CH₂NH₂* → CH₂* + NH₂* on Al/Ni-terminated NiAl(110) was studied in RPBE//rev-vdW-DF2 (remark: not checked against measurements), where its energy of reaction with all species adsorbed separately equals 0.28 eV. A Ga atom (with a share of the trapped electrons; neighbours O at 1.86 and 1.94 Å; H at 2.15 Å; nearest metal Zn at 2.40 Å; 2.15 Å from the defect) at an O vacancy holding one H (charge -1; as H on metal; the missing O was bonded to 3 Ga; nearest metals Ga at 1.8 Å, Ga at 2.2 Å, Ga at 2.4 Å, Ga at 2.8 Å and Zn at 3.2 Å) in amorphous In-Ga-Zn oxide (In:Ga:Zn = 1:4:1) was studied in r²SCAN (remark: not checked against measurements; a learned potential made the glass; it may ionize in a larger cell; metals trap two of the electrons, and in HSE06 such forms are almost never as stable as charge +1; without the cell's charged background, about 0.2 eV higher per unit of positive charge; with the core hole its sign may differ), where its Ga 1s BE shift (initial state only) vs. mean Ga BE of the defect-free film equals -0.32 eV and its initial-state Ga 1s core-level binding energy shift relative to the same atom in the defect-free structure equals -0.56 eV. Within r2SCAN with HSE06 band edges, substitutional P on the N site in cubic BN is found to have a maximum stable charge state, q_max of 1 e and a lowest stable charge state of 0.00 e. A complex of interstitial H and interstitial H in monoclinic O₂Zr (charge 0, atom: O with 3 Zr at 2.04 to 2.19 Å, 1.9 Å from the defect) was studied in r2SCAN ΔSCF (remark: such values missed their lab check), where its oxygen 1s core-electron binding energy minus its value at the same site in the defect-free lattice equals -0.13 eV, its ΔE_B(O 1s) relative to the perfect-crystal O site average equals -0.36 eV, its initial-state component of the oxygen 1s XPS chemical shift, referenced to the same crystallographic site in the defect-free host equals -0.08 eV and its ΔE_B(O 1s) due to final-state effects (vs. the same site in the pristine host) equals -0.05 eV. CF₃CH₂CH₃ → CF₃ + C₂H₅ (gas phase) (parent molecule: 1,1,1-trifluoropropane) was studied in CCSD(T)//ωB97X-D3(BJ) (remark: not checked against measurements), where its energy required to break the bond at T = 0 K equals 4.35 eV. Within optB88-vdW//rev-vdW-DF2, Si₂* dissociation to 2 Si* on Mo(321) (remark: the same calculation in rev-vdW-DF2 missed its lab check; an adsorbate's atoms are at most weakly bonded to each other) is found to have an E_TS − E_IS, with the adsorbed reactant as initial state of 0.29 eV. Within PBEsol on rescaled r2SCAN geometries (VASP), C substituting for Ge at an extrinsic stacking fault (ESF) on (111) in Ge in Fd3̄m (charge 0) (remark: not checked against measurements) is found to have an E_seg at the site nearest the fault plane, negative for binding of -0.003 eV and a segregation energy at the lowest-energy site near the fault (negative = bound) of -0.011 eV. Within transition-state theory on HSE06-D3(BJ)//r2SCAN+rVV10, the reaction O-H* + MoCp2H2 → O-MoH(C5H5)2* + H2 (MoCp2H2 = bis(cyclopentadienyl)dihydridomolybdenum) on amorphous SiO2 with 4.1 OH per nm² (1.45 nm² cell, gas at 10 Pa) (remark: r2SCAN+rVV10 missed its lab check on sticking probabilities; a higher saddle may lie on the way; one patch of a glass that a learned potential made; the reference surface relaxed to a lower form; the slab has a lower form; the surface rearranged as it relaxed) is found to have a log10 of the back-reaction rate constant in s⁻¹ at 250 °C of -0.2 and a log10 of the reaction probability per surface collision at 250 °C of -7.3. Within harmonic transition-state theory on RPBE//rev-vdW-DF2, the reaction SiClI3* → SiI3* + Cl* on Si-terminated C49-TiSi2(021) (axes a < c < b) (remark: the path may rise further; only an estimate, as no saddle converged; further bonds break past the saddle) is found to have a log10 of the reaction probability per incident gas molecule at 300 °C of -11.9. Within ωB97M(2)//PBE0-D3(BJ), the gas-phase reaction TaH5 → TaH4 + H (remark: not checked against measurements) is found to have a bond dissociation enthalpy at 298 K of 264.6 kJ mol⁻¹. Within r2SCAN+rVV10, the etch step Cl2(g) → Cl (held as an anion, near the surface but with no covalent bond to it) + Cl (on the site's own Si and its neighbour Ge), with the surface's Si-Ge (the named bond) parted (the first reaction of Cl2 near the Si-Ge dimer bond of (*Ge)2(*GeCl)SiCl; Ge in place of three of the site's Si neighbours) on mono-Cl-terminated Si(100)-(2×1) (one Cl bonded to each dimer atom) (1.18 nm² cell) (remark: this method missed its lab check on barriers; another bond may react more easily) is found to have an activation energy E_a, referenced to the adsorbed state of 0.60 eV, an apparent activation barrier relative to the separated reactants of 0.39 eV, a barrier height for the reverse reaction of 0.57 eV and an overall energy barrier (largest energy rise from any state to any later state) of 0.60 eV. A surface Co atom (bonded to 7 Si, and to Mo of the adsorbate; 0.2 Å below the adsorbate-free surface's top heavy atom) beside reacted MoF6 (split into F4Mo (on Co and Si) and 2 × F (on Si)) on bare CoSi2(111), ending in a Si-Co-Si trilayer (coverage 0.91 per nm²) was studied in r2SCAN ΔSCF on r2SCAN+rVV10 geometries (remark: its lab check passed, but had no case like this; other products may be lower), where its Co 2p3/2 chemical shift referenced to the substrate's own Co 2p3/2 line equals 0.57 eV, its Co 2p3/2 core-level shift excluding final-state screening, relative to the same line of the substrate equals 0.80 eV and its final-state contribution to the Co 2p3/2 core-level shift relative to the substrate peak equals -0.23 eV. the gas-phase reaction H2O + SiCl(OSiH3)3 → HCl + Si(OH)(OSiH3)3 (second reactant: a molecular model of a chloride; surface modeled: silica) was studied in transition-state theory with Eckart tunneling on ωB97M-V//ωB97X-D3(BJ) (remark: not checked against measurements), where its log10 per-collision reaction probability (HPL, 100 °C) equals -15.9, its log10 per-collision reaction probability (HPL, 200 °C) equals -13.8, its log10 per-collision reaction probability (HPL, 300 °C) equals -12.3 and its log10 per-collision reaction probability (HPL, 400 °C) equals -11.2. Within RPBE//rev-vdW-DF2, *CCHCCHCH(C)O → *CCHCCCH(C)O + *H over Ru(101̄5) is found to have an E_TS − E_IS, with the adsorbed reactant as initial state of 0.91 eV. Within PBEsol on HSE06 geometries, a complex of substitutional C on the O site and substitutional C on the O site in monoclinic HfO₂ (charge -1, spin 1/2, on the O site with 4 Hf at a mean 2.20 Å and the O site with 3 Hf at a mean 2.08 Å, about C1 symmetry, nucleus: Hf with 5 O at 2.03 to 2.46 Å and 2 C at 2.12 to 2.17 Å, 2.17 Å from the atom with the most spin) is found to have a site spin magnetisation (Voronoi-cell integration) of 0.019 electrons. the gas-phase oxidative addition MoCp(CO)(NO) + CH4 → MoH(CH3)Cp(CO)(NO) was studied in ωB97X-D3(BJ), where its internuclear distance of the reacting C–H bond in the second reactant equals 1.10 Å, its MBO of the reacting C–H bond in reactant 2 equals 1.00 and its net atomic charge of C in the second reactant from Hirshfeld analysis equals -0.17 e.